DFT results

At the DD-r2SCAN level, Re on a lattice site (Re_Ge) in germanium (Ge) (net spin 1 μB at charge 0 and 0 μB at charge -1) shows a generalized coordinate change ΔQ, charge states 0/-1 of 0.95 amu^½ Å and a largest shift in atomic position between the relaxed 0 and -1 charge states of 0.03 Å.
According to DFT (r2SCAN), a Co interstitial (Co_i) in monoclinic hafnium oxide (P21/c, No. 14) (net spin 1 μB at charge -2 and 0 μB at charge -3) (remark: one charge is never the lowest (negative U); may be a broken-symmetry spin state) has a generalized coordinate change ΔQ, charge states -2/-3 of 2.93 amu^½ Å and a largest shift in atomic position between the relaxed -2 and -3 charge states of 0.16 Å.
According to DD-r2SCAN, a Re-on-Si substitution (Re_Si) in β-silicon nitride (P63/m, No. 176) (net spin 0 μB at charge -1 and 1 μB at charge -2, in a metastable form at charge -1) (remark: one charge is never the lowest (negative U)) has a generalized coordinate change ΔQ, charge states -1/-2 of 2.38 amu^½ Å and a largest shift in atomic position between the relaxed -1 and -2 charge states of 0.16 Å.
At the DFT (r2SCAN) level, a C interstitial (C_i) in 4H-silicon carbide (net spin 0 μB at charge +2 and 1 μB at charge +1) shows a generalized coordinate change ΔQ, charge states +2/+1 of 1.00 amu^½ Å and a largest shift in atomic position between the relaxed +2 and +1 charge states of 0.08 Å.
According to hybrid DFT (HSE06), interstitial Pt in α-quartz SiO2 (P3221) (net spin 1 μB at charge -1 and 0 μB at charge -2, in a metastable form at charge -2) (remark: one charge is never the lowest (negative U)) has a generalized coordinate change ΔQ, charge states -1/-2 of 5.95 amu^½ Å and a largest shift in atomic position between the relaxed -1 and -2 charge states of 0.33 Å.
According to DFT (r2SCAN), a vacancy on the O sublattice (V_O) in ordered Hf0.5Zr0.5O2 (Pc, No. 7) (on the O site with 2 Hf + 2 Zr neighbours at a mean 2.19 Å, net spin 1 μB at charge -1 and 0 μB at charge -2) (remark: one charge would lose its carrier to a band) has a generalized coordinate change ΔQ, charge states -1/-2 of 1.89 amu^½ Å and a largest shift in atomic position between the relaxed -1 and -2 charge states of 0.11 Å.
According to HISS, the Au-F pair (Au_Si–F_i) in silicon (Si) (net spin 0 μB at charge +2 and 1 μB at charge +1) (remark: it has rearranged away from the named sites) has a generalized coordinate change ΔQ, charge states +2/+1 of 2.64 amu^½ Å and a largest shift in atomic position between the relaxed +2 and +1 charge states of 0.16 Å.
At the hybrid DFT (HSE06) level, an O vacancy near the interface of amorphous Hf0.5Zr0.5O2 on amorphous SiO2 (3.1 Å into the amorphous SiO2 from interface 1, at a site bonded to 2 Si) (remark: one site in one model; a metastable level; a nearby site is lower; a lower state of another sort isn't counted; this method missed its lab check; includes rebonding) shows an offset ΔQ of the potential energy minima in the configuration coordinate diagram, +1/0 of 19.8 amu^½ Å.
At the hybrid DFT (HSE06) level, interstitial H near the Ge(001)/GeO2 interface (1.7 Å into the amorphous GeO2 from interface 1, bonded to 1 O at charge +1, bonded to 1 H at charge -1) (remark: one site in one model; its rebonding leaves an atom further out short of a bond; the defect moves or rebonds away from this site; its depth differs with its charge; this method missed its lab check; includes rebonding) shows an offset ΔQ of the potential energy minima in the configuration coordinate diagram, +1/-1 of 9.5 amu^½ Å.
According to HSE06+D3(BJ), an O vacancy near the a-SiO2/monolayer-MoS2 interface (2.7 Å into the amorphous SiO2 from interface 1, at a site bonded to 2 Si) (remark: one site in one model; one charge is only metastable; this method missed its lab check; includes rebonding) has an offset ΔQ of the potential energy minima in the configuration coordinate diagram, +1/0 of 24.5 amu^½ Å.
According to HISS, a Sb-on-N substitution (Sb_N) in gallium nitride (GaN) (net spin 2 μB at charge +2 and 1 μB at charge +1) (remark: the spin is unsure) has a generalized coordinate change ΔQ, charge states +2/+1 of 1.84 amu^½ Å and a largest shift in atomic position between the relaxed +2 and +1 charge states of 0.10 Å.
At the hybrid DFT (HSE06) level, a vacancy on the P sublattice (V_P) in indium phosphide (InP) (net spin 0 μB at charge +1 and 1 μB at charge 0) (remark: one charge is never the lowest (negative U)) shows a generalized coordinate change ΔQ, charge states +1/0 of 6.76 amu^½ Å and a largest shift in atomic position between the relaxed +1 and 0 charge states of 0.57 Å.